DFT results

Calculations on tetragonal Ti2CoAl8 (space group P4/mmm) (with the lattice vectors of Zr2CoAl8) with DFT (r2SCAN) yield a resistivity from phonons at 300 K (in the basal plane) of 18.99 μΩ cm, a resistivity from phonons at 300 K (along c) of 50.98 μΩ cm, an electron-phonon coupling constant λ of 0.358 and an electrons' mean free path at 300 K of 8.171 nm.
Calculations on 1T-NiTe2 with DFT (r2SCAN) yield a resistivity from phonons at 300 K (in the basal plane) of 25.03 μΩ cm, a resistivity from phonons at 300 K (along c) of 26.88 μΩ cm, an electron-phonon coupling constant λ of 0.477 and an electrons' mean free path at 300 K of 6.387 nm.
With DFT (r2SCAN), we obtain for AuInSn (space group P42/mmc) a resistivity from phonons at 300 K (in the basal plane) of 13.09 μΩ cm, a resistivity from phonons at 300 K (along c) of 14.54 μΩ cm, an electron-phonon coupling constant λ of 0.497 and an electrons' mean free path at 300 K of 10.22 nm.
With DFT (r2SCAN), we obtain for hexagonal CaNiSi2 (space group P63/mmc) a resistivity from phonons at 300 K (in the basal plane) of 14.76 μΩ cm, a resistivity from phonons at 300 K (along c) of 15.04 μΩ cm, an electron-phonon coupling constant λ of 0.318 and an electrons' mean free path at 300 K of 10.55 nm.
Calculations on hexagonal HfNbN2 (space group P-6m2) (3/3 SL) with DFT (r2SCAN) yield a resistivity from phonons at 300 K (in the basal plane) of 58.28 μΩ cm, a resistivity from phonons at 300 K (along c) of 86.62 μΩ cm, an electron-phonon coupling constant λ of 0.458 and an electrons' mean free path at 300 K of 5.457 nm.
With DFT (PBEsol), we obtain for tetragonal ScIn3 (space group I4/mmm) (with the lattice vectors of YIn3) a resistivity from phonons at 300 K (in the basal plane) of 21.14 μΩ cm, a resistivity from phonons at 300 K (along c) of 18.96 μΩ cm, an electron-phonon coupling constant λ of 0.522 and an electrons' mean free path at 300 K of 5.733 nm.
Calculations on rhombohedral BaSrCuZn (space group R3m) (with the lattice vectors of BaSrPtZn) with DFT (r2SCAN) yield a resistivity from phonons at 300 K (in the basal plane) of 35.74 μΩ cm, a resistivity from phonons at 300 K (along c) of 42.38 μΩ cm, an electron-phonon coupling constant λ of 0.405 and an electrons' mean free path at 300 K of 5.644 nm.
Calculations on tetragonal Pt3Zn (space group I4/mmm) (with the lattice vectors of Ir3Zn) with DFT (PBEsol) yield a resistivity from phonons at 300 K (in the basal plane) of 24.21 μΩ cm, a resistivity from phonons at 300 K (along c) of 29.53 μΩ cm, an electron-phonon coupling constant λ of 0.471 and an electrons' mean free path at 300 K of 4.306 nm.
With DFT (r2SCAN), we obtain for tetragonal TiZrAg (space group I4mm) a resistivity from phonons at 300 K (in the basal plane) of 26.52 μΩ cm, a resistivity from phonons at 300 K (along c) of 19.62 μΩ cm, an electron-phonon coupling constant λ of 0.248 and an electrons' mean free path at 300 K of 8.213 nm.
With DFT (r2SCAN), we obtain for fcc Ir (space group Fm-3m) (-1.6% biaxial strain in the (111) plane) a resistivity from phonons at 300 K (in the basal plane) of 4.266 μΩ cm, a resistivity from phonons at 300 K (along c) of 4.252 μΩ cm, an electron-phonon coupling constant λ of 0.410 and an electrons' mean free path at 300 K of 9.279 nm. Experiment gives unstrained Ir (cubic, Fm-3m) a resistivity of 4.7 μΩ cm (273 K). Experiment gives unstrained Ir (fcc, Fm-3m) a resistivity of 4.7 μΩ cm and an electron–phonon coupling constant of 0.35.
Calculations on tetragonal LaAuPdGe2 (space group I-4m2) with DFT (r2SCAN) yield a resistivity from phonons at 300 K (in the basal plane) of 28.75 μΩ cm, a resistivity from phonons at 300 K (along c) of 13.37 μΩ cm, an electron-phonon coupling constant λ of 0.518 and an electrons' mean free path at 300 K of 6.941 nm.
Calculations on tetragonal Ti2ZrZn (space group P4mm) with DFT (r2SCAN) yield a resistivity from phonons at 300 K (in the basal plane) of 51.39 μΩ cm, a resistivity from phonons at 300 K (along c) of 90.89 μΩ cm, an electron-phonon coupling constant λ of 0.806 and an electrons' mean free path at 300 K of 2.251 nm.